Simulation summary

compound  case  theory  remark  W 4f7/2 binding-energy shift excluding final-state relaxation, relative to W coordinated to 6 F in gaseous WF₆ [eV]
(101̄0) surface of AlN with one OH group bound to each outermost aluminum atom and one hydrogen atom to each outermost nitrogen atom  W atom (in F5W; bonded to 5 F, and to O of the surface) of the adsorbed product of the step O-H* + WF6 → O-WF5* + HF, surface coverage 1.08 nm⁻²  r²SCAN ΔSCF on r²SCAN+rVV10 geometries  not checked against measurements; the surface is metastable, as it has a lower form; the product may have lower forms; less sure for a transition metal in a compound  -1.47